First-principles data

At the DFT-r2SCAN level, interstitial C at the coincidence interface of B20 CoSi(001) with Ti(0001) (energetically most stable site, one solute per 1.15 nm², matched 6:15 in surface cells, 0° rotated, Ti at 3.4% and -0.5% strain) (remark: an idealized interface, with no sites tried inside the Ti; the partner has distorted; the host has moments that may be an artifact; the interface was relaxed in a higher electronic state) shows a shortest C–Ti interatomic distance involving the solute of 2.00 angstrom, a shortest C–Co interatomic distance involving the solute of 2.05 angstrom and a Voronoi cell volume of the C solute of 9.3 Å3.